Calculated properties

optB88-vdW run on NbSnTeS2Se (Cm, monoclinic) finished: D(E) averaged from about 0.4 eV below to about 0.4 eV above E_F = 0.413 states/eV per atom
r2SCAN meta-GGA run on Cr2P2O7 (P2_1/c, monoclinic) (remark: doubtful) finished: m_h* (harmonic average over directions) = 6.530 mₑ
r2SCAN meta-GGA run on Li3SbSe4 (I4/mmm, tetragonal) finished: D(E) averaged from about 0.2 eV below to about 0.2 eV above E_F = 0.635 states/eV per atom
r2SCAN meta-GGA run on KNaAl2Ge2 (P4mm, tetragonal), at 6 GPa (remark: without LO-TO splitting) finished: highest Γ-point phonon frequency = 368 1/cm
DFT (PBEsol) run on Au2BiScSe4 (Amm2, orthorhombic) finished: 50th-percentile optical transition energy = 2.340 eV
PET-MAD-S 1.6 (machine-learned potential) run on NbSi2O6 (P-31m, trigonal), +1.5% uniaxial strain along [0001] finished: energy relative to the unstrained structure = 2.013 meV/atom, tension-positive uniaxial stress = 4.647 GPa
r2SCAN meta-GGA run on Sc2YAlN4 (P4mm, tetragonal) finished: heat of formation = -1.77 eV per atom
DFT (PBEsol) run on UFe2In (Fm-3m, cubic) (remark: doubtful; without LO-TO splitting) finished: highest Γ-point phonon frequency = 186 1/cm
r2SCAN meta-GGA run on ScSeS (P-1, triclinic) finished: CBM effective mass = 0.37 mₑ
DFT (PBEsol) run on HfNbCrN3 (C2/c, monoclinic) finished: D(E) averaged from about 0.4 eV below to about 0.4 eV above E_F = 0.499 states/eV per atom, spin polarization near E_F = 15.58 %, highest Gamma-point phonon wavenumber of the calculated cell = 667.9 1/cm, largest local spin magnetic moment μ_spin = 2.081 μ_B, ΔE relative to the Imm2 configuration = -0.403 meV/atom
HSE06 hybrid DFT run on YCo2NiGa4 (R-3m, rhombohedral), -0.5% uniaxial strain along [0001] finished: computed electronic band gap = 0.00 eV
PBEsol+D3(BJ) run on GaAl2P3 (P3m1, trigonal), +1.6% uniaxial strain along [0001] (remark: without LO-TO splitting) finished: highest Γ-point phonon frequency = 446 1/cm
DFT-LDA run on Cs2ZnSi (Cmcm, orthorhombic), -3% biaxial strain in the (001) plane (remark: doubtful: the result may have an error that comes from the set-up or the analysis) finished: CBM effective mass = 0.33 mₑ
r2SCAN+D3(BJ) run on VW4S9Te (R3m, rhombohedral) finished: heat of formation = -0.89 eV per atom
r2SCAN meta-GGA run on Cd2HgZnSe4 (Pm) finished: m_h* (harmonic average over directions) = 0.198 mₑ
vdW-DF run on Mg3HfIr8 (P3m1) (remark: doubtful: it includes the strain energy of another functional's geometry) finished: heat of formation = -0.43 eV per atom
DFT (PBEsol) run on Co2PdPtNi5 (P-1, triclinic), P-1 order with 0% unlike pairs (remark: doubtful: it relaxed to a cell whose proportions differ from the given one's by over 8%) finished: total magnetic moment per atom = 0.85 μ_B/atom
r2SCAN meta-GGA run on Ta7W (Cmmm, orthorhombic) finished: largest W–ligand distance in the first coordination shell = 2.805 angstrom
r2SCAN meta-GGA run on FeCoO4 (Imm2, orthorhombic), on the lattice of FeIrO4 finished: D(E) averaged from about 0.4 eV below to about 0.4 eV above E_F = 0.312 states/eV per atom, spin polarization near E_F = 26.27 %, largest local spin magnetic moment μ_spin = 3.366 μ_B
PET-OMat-S (machine-learned potential) run on Li2SrGeSe4 (I-42m, tetragonal) finished: stiffness matrix element C44 = 17.97 GPa, ν_H = 0.285, longitudinal sound speed in the polycrystalline material = 3.704 km s⁻¹, shear sound speed (polycrystalline) = 2.031 km s⁻¹, Debye temperature Θ_D from the average sound velocity = 231.1 K
rigid-ion Morse (force field) run on SrZn7O8 (P3m1, trigonal) finished: V/N = 12.7 Å³ per atom
SCAN run on CaFe2C2 (I4/mmm), at 2 GPa finished: D(E) averaged from about 0.2 eV below to about 0.2 eV above E_F = 0.498 states/eV per atom
r2SCAN meta-GGA run on InCrO2 (C2/m), -0.75% biaxial strain in the (010) plane finished: computed electronic band gap = 0.00 eV
DFT (PBEsol) run on PbHgSeTe (P2/m, monoclinic) finished: V/N = 27.9 Å³ per atom